Calculated properties

Formula  Space group  System  Method  Remark  Result  measured
orthorhombic lanthanum manganese silicide (LaMnSi2)  No. 63  +2.4% equibiaxial strain in (100)  RPBE  -  density of states within about 0.2 eV of the Fermi level 0.393 states/eV per atom; spin polarisation near the Fermi level -11.17 %; largest spin moment on one atom 1.991 μB  unstrained LaMnSi2 (TbFeSi2 type, Cmcm): ordered moment 2.07 μB (for Mn, neutron diffraction)
orthorhombic intermetallic CoPd2Ni3  No. 38  -3.6% equibiaxial strain in (001)  vdW-DF-cx  -  density of states within about 0.2 eV of the Fermi level 1.333 states/eV per atom; spin polarisation near the Fermi level -74.58 %; largest spin moment on one atom 1.811 μB  -
trigonal Ge3Pb2Si  No. 156  +1% equibiaxial strain in (0001)  DFT (PBE)  -  density of states within about 0.2 eV of the Fermi level 0.171 states/eV per atom; mean in-plane stress, positive in tension 0.790 GPa  -
SnTe  R-3m  on the lattice of PtTe  PBE+D3(BJ)  doubtful  density of states within about 0.2 eV of the Fermi level 0.200 states/eV per atom  -
orthorhombic hafnium molybdenum silicide (HfMo2Si6)  No. 21  -  optB86b-vdW  doubtful: the average over energy may be far from the value at the Fermi level itself, and can even change the other way  density of states within about 0.2 eV of the Fermi level 0.266 states/eV per atom  -
CuCd2ZnO4  Amm2  -  DFT (PBEsol)  doubtful  density of states within about 0.2 eV of the Fermi level 0.108 states/eV per atom; spin polarisation near the Fermi level 16.26 %  -
trigonal Ag3AsLi3P  No. 156  -  DFT (PBEsol)  -  density of states within about 0.2 eV of the Fermi level 0.049 states/eV per atom  -
δ-NW  No. 187  -  MS2  -  density of states within about 0.2 eV of the Fermi level 0.523 states/eV per atom; mean Fermi velocity 6.981 10⁵ m/s  -
cubic intermetallic Li3Au  No. 225  -  MS2  -  density of states within about 0.2 eV of the Fermi level 0.326 states/eV per atom; mean Fermi velocity 7.289 10⁵ m/s  -
rhombohedral vanadium tantalum germanide (VTaGe2)  No. 166  -  DFT (PBE)  -  density of states within about 0.2 eV of the Fermi level 1.047 states/eV per atom; mean Fermi velocity 2.285 10⁵ m/s; spin polarisation near the Fermi level 35.58 %; largest spin moment on one atom 0.948 μB  -
tetragonal AgGaSeTe  No. 123  -  DFT (PBE)  -  density of states within about 0.2 eV of the Fermi level 0.435 states/eV per atom; mean Fermi velocity 7.903 10⁵ m/s  -
CdSnSSe  Pmm2  -  DFT (LDA)  -  density of states within about 0.2 eV of the Fermi level 0.163 states/eV per atom  -